Simulation summary

(111)-oriented Mn$_{15}$Ni$_{16}$Pd surface (Fm-3m, #225) / r2SCAN / surface energy: 2.31 J/m²
(21-31)-oriented CuHoIn surface (P-62m, #189) / r2SCAN / surface energy: 1.34 J/m²
(10-11)-oriented N$_{2}$SiY$_{3}$ surface (P6$_{3}$/mmc, #194) / r²SCAN+rVV10 / surface energy: 1.51 J/m²
YRh3 (P63/mmc), (10-11) surface / r²SCAN+rVV10 / surface energy: 2.31 J/m²